Simulation summary

Compound  Space group  System  Method  Remark  Result
ordered Sn₀.₃₇₅Ge₀.₆₂₅  No. 8  +3% (001) biaxial strain  r2SCAN  without LO-TO splitting  highest zone-center phonon 248 cm-1
CdLaCuGa₂  No. 119  -  r2SCAN  -  resistivity from phonons at 300 K (in the basal plane) 17.60 μΩ cm; resistivity from phonons at 300 K (along c) 12.68 μΩ cm; electron-phonon coupling constant λ 0.383; electrons' mean free path at 300 K 9.856 nm